Computed values

Crystal; Symmetry; Theory; Result
Ba2PdZnAl6; R-3m; r²SCAN; "first-neighbor distance r(Pd–Al) 2.47 Å; first-neighbor distance r(Zn–Al) 2.70 Å; first-neighbor distance r(Ba–Al) 3.59 Å"
monoclinic FeRbTe2; C2/c, no. 15; r2SCAN+rVV10; "first-neighbor distance r(Fe–Te) 2.55 Å; first-neighbor distance r(Rb–Te) 3.69 Å"
monoclinic Cu2Rb2Si8O19; P2_1/m, no. 11; r²SCAN; "first-neighbor distance r(Si–O) 1.58 Å; first-neighbor distance r(Cu–O) 1.90 Å; first-neighbor distance r(Rb–O) 3.00 Å"
rhombohedral Cu9YCa2; R-3m, no. 166; r²SCAN; "minimum Cu–Cu interatomic distance 2.47 Å; first-neighbor distance r(Y–Cu) 2.94 Å; first-neighbor distance r(Ca–Cu) 2.98 Å"
monoclinic Ga2InTl3I6; C2/m, no. 12; r2SCAN+rVV10; "first-neighbor distance r(Ga–I) 3.25 Å; first-neighbor distance r(In–I) 3.39 Å; first-neighbor distance r(Tl–I) 3.42 Å"
CaY2Al9; R-3m; r²SCAN; "minimum Al–Al interatomic distance 2.71 Å; first-neighbor distance r(Y–Al) 3.19 Å; first-neighbor distance r(Ca–Al) 3.23 Å"
CaHfRu6B4; Pmmm; r²SCAN; "first-neighbor distance r(Ru–B) 2.15 Å; first-neighbor distance r(Hf–Ru) 2.96 Å; minimum Ca–Ca interatomic distance 2.97 Å"
tetragonal Au4Cu2Ca; I4/mmm, no. 139; r²SCAN; "minimum Cu–Cu interatomic distance 2.60 Å; minimum Au–Au interatomic distance 2.76 Å; first-neighbor distance r(Ca–Au) 2.91 Å"
monoclinic Pt6IrFe3; P2_1/m, no. 11; r²SCAN; "first-neighbor distance r(Fe–Pt) 2.67 Å; minimum Ir–Ir interatomic distance 2.70 Å; minimum Pt–Pt interatomic distance 2.71 Å"
tetragonal Ni2CaSb2; P4/nmm, no. 129; r²SCAN; "first-neighbor distance r(Ni–Sb) 2.50 Å; first-neighbor distance r(Ca–Ni) 3.27 Å"
rhombohedral AuZr2P; R-3m, no. 166; r²SCAN; "first-neighbor distance r(Zr–P) 2.58 Å; first-neighbor distance r(Zr–Au) 2.90 Å"
rhombohedral IrRbS2; R-3m, no. 166; r²SCAN; "first-neighbor distance r(Ir–S) 2.42 Å; first-neighbor distance r(Rb–S) 3.22 Å"
tetragonal ZnAuY2; P4/mmm, no. 123; r²SCAN; "first-neighbor distance r(Y–Zn) 3.09 Å; first-neighbor distance r(Y–Au) 3.10 Å"
tetragonal MoScBa2O6; I4/mmm, no. 139; r2SCAN+U; "first-neighbor distance r(Mo–O) 1.91 Å; first-neighbor distance r(Sc–O) 2.10 Å; first-neighbor distance r(Ba–O) 2.89 Å"
NiGaS2; P-4m2; r²SCAN; "first-neighbor distance r(Ni–S) 2.23 Å; first-neighbor distance r(Ga–S) 2.30 Å"
trigonal SnPuCsI6; P312, no. 149; r2SCAN+U; "first-neighbor distance r(Pu–I) 3.12 Å; first-neighbor distance r(Sn–I) 3.18 Å; first-neighbor distance r(Cs–I) 3.87 Å"